Calculated properties

Compound, Symmetry, Case, Method, Remark, Result
Al2InPSb2, P3m1, -, rev-vdW-DF2, -, density of states within about 0.2 eV of the Fermi energy 0.045 states/eV per atom
AlCu4Y5, P4/mmm, -, vdW-DF3-opt2, -, density of states within about 0.2 eV of the Fermi energy 0.614 states/eV per atom
Al2MnCr(110) surface, P4mm, slab thickness = 4.1 Å, PBEsol, doubtful, density of states within about 0.2 eV of the Fermi energy 0.713 states/eV per atom; spin polarization ratio near the Fermi energy -12.68 %; largest local spin magnetic moment μ_spin 1.559 μB
NbTa2TiC4(100) surface, I-4m2, slab thickness = 6.6 Å, HSE06, -, density of states within about 0.2 eV of the Fermi energy 0.241 states/eV per atom
Ga3AgBa(100) surface, I4mm, slab thickness = 9.0 Å, PBEsol, doubtful, density of states within about 0.2 eV of the Fermi energy 0.627 states/eV per atom
Mn2La2CGe2(010) surface, C2/m, slab thickness = 4.1 Å, HISS, -, density of states within about 0.2 eV of the Fermi energy 0.456 states/eV per atom; spin polarization ratio near the Fermi energy 31.61 %; largest local spin magnetic moment μ_spin 3.420 μB
Zn5NbZr4, P4/mmm, -, optB88-vdW, -, density of states within about 0.2 eV of the Fermi energy 0.586 states/eV per atom
TiAu2Zn2, Cmcm, "(001) surface, 8.6 Å film", HSE06, -, density of states within about 0.2 eV of the Fermi energy 0.446 states/eV per atom